{"formula": "Pt₄Co₄Si₃Ge", "sg": "Pm", "xc": "PET-OMat-S (machine-learned potential)", "ΔE_f [eV atom⁻¹]": -0.40}
{"formula": "Cu₃VSe₄", "sg": "Imm2", "xc": "DFT-r2SCAN", "ΔE_f [eV atom⁻¹]": -0.43}
{"formula": "Au₂Ag₂Ga", "sg": "C2/c", "xc": "SevenNet-l3i5 (machine-learned potential)", "ΔE_f [eV atom⁻¹]": -0.09}
{"formula": "Ga₂Al₄P₅As", "sg": "Cm", "xc": "PET-MAD-S 1.6 (machine-learned potential)", "ΔE_f [eV atom⁻¹]": -0.64}
{"formula": "La₄ZnAg₂In", "sg": "R-3m", "xc": "PET-MAD-S 1.6 (machine-learned potential)", "ΔE_f [eV atom⁻¹]": -0.38}
{"formula": "PdPt2SbTe", "sg": "P21/m", "xc": "SCAN", "remark": "doubtful: it includes the strain energy of another functional's geometry", "ΔE_f [eV atom⁻¹]": -0.34}
{"formula": "K₂SrSb₂O₇", "sg": "I4/mmm", "xc": "DFT-PBEsol", "ΔE_f [eV atom⁻¹]": -1.92}
{"formula": "ZnCu2O3", "sg": "Cmmm", "xc": "DFT-PBEsol", "ΔE_f [eV atom⁻¹]": -0.62}
{"formula": "ScInSe3", "sg": "P21/m", "xc": "DFT-PBEsol", "ΔE_f [eV atom⁻¹]": -1.09}
{"formula": "RuNiGe2Si2", "sg": "R-3m", "xc": "RPA@r2SCAN", "ΔE_f [eV atom⁻¹]": -0.09}
{"formula": "CoNiPd₂", "sg": "P-6m2", "xc": "MACE-MPA-0 (machine-learned potential)", "ΔE_f [eV atom⁻¹]": 0.09}
{"formula": "HfMoNb", "sg": "P4/nmm", "xc": "RPA@r2SCAN", "ΔE_f [eV atom⁻¹]": -0.03}
{"formula": "Pb₇Se₃Te₄", "sg": "R-3m", "case": "R-3m site ordering, fraction of unlike pairs = 43%", "xc": "DFT-r2SCAN", "ΔE_f [eV atom⁻¹]": -0.58}
{"formula": "Sr₂Al₂Te₅", "sg": "P-3m1", "xc": "PBEsol+D3", "remark": "doubtful: it includes the strain energy of another functional's geometry", "ΔE_f [eV atom⁻¹]": -0.86}
{"formula": "C₁₈H₈N₄Se₂", "sg": "C2/m", "xc": "r2SCAN+D3(BJ)", "ΔE_f [eV atom⁻¹]": 0.12}
{"formula": "CaPt₂Al", "sg": "P4/mmm", "xc": "DFT-HSE06", "remark": "doubtful: it includes the strain energy of another functional's geometry", "ΔE_f [eV atom⁻¹]": -1.02}
{"formula": "TiNbRu₂Co₂", "sg": "Imm2", "xc": "MS-PBEl", "remark": "doubtful: it includes the strain energy of another functional's geometry", "ΔE_f [eV atom⁻¹]": -0.17}
{"formula": "SrZrBiSbO₈", "sg": "Cm", "xc": "DFT-HSE06", "ΔE_f [eV atom⁻¹]": -1.95}
{"formula": "P2Te3", "sg": "C2/m", "xc": "RPA@r2SCAN", "ΔE_f [eV atom⁻¹]": 0.22}
{"formula": "Pt₂PbSi₂", "sg": "P6₃/mmc", "xc": "MACE-MPA-0 (machine-learned potential)", "ΔE_f [eV atom⁻¹]": -0.45}
{"formula": "Ba2BiAsO6", "sg": "Fm-3m", "xc": "MACE-MPA-0 (machine-learned potential)", "ΔE_f [eV atom⁻¹]": -2.07}
{"formula": "antiperovskite Ti₃InN", "xc": "DFT-r2SCAN", "ΔE_f [eV atom⁻¹]": -0.98}
{"formula": "CoNi₁₂Li₃", "sg": "P4/mmm", "xc": "DFT-r2SCAN", "ΔE_f [eV atom⁻¹]": 0.04}
{"formula": "BaYCu₂Pb₂", "sg": "P-3m1", "xc": "DFT-PBEsol", "ΔE_f [eV atom⁻¹]": -0.39}
{"formula": "Ba₂SnSTe₂Se", "sg": "Immm", "xc": "PET-MAD-S 1.6 (machine-learned potential)", "ΔE_f [eV atom⁻¹]": -1.41}
{"formula": "Cd₅Hg₂Se₂Te₅", "sg": "R3m", "xc": "DFT-r2SCAN", "ΔE_f [eV atom⁻¹]": -0.48}
{"formula": "VNi", "sg": "Pm-3m", "xc": "RPA@PBEsol", "remark": "doubtful: it includes the strain energy of another functional's geometry", "ΔE_f [eV atom⁻¹]": -0.02}
{"formula": "Al₅AsSe₄", "sg": "Immm", "xc": "DFT-HSE06", "ΔE_f [eV atom⁻¹]": -0.47}
{"formula": "Cu₂CdSnTe₄", "sg": "Pmm2", "xc": "AM05", "remark": "doubtful: it includes the strain energy of another functional's geometry", "ΔE_f [eV atom⁻¹]": -0.16}
{"formula": "MgNi₂B₂", "sg": "I4/mmm", "xc": "MACE-MPA-0 (machine-learned potential)", "ΔE_f [eV atom⁻¹]": -0.27}
{"formula": "Ge₆SnSSe₆", "sg": "R3m", "xc": "r2SCAN+rVV10", "ΔE_f [eV atom⁻¹]": -0.22}
{"formula": "Zn₈Ge", "sg": "I4/mmm", "xc": "DFT-r2SCAN", "ΔE_f [eV atom⁻¹]": 0.10}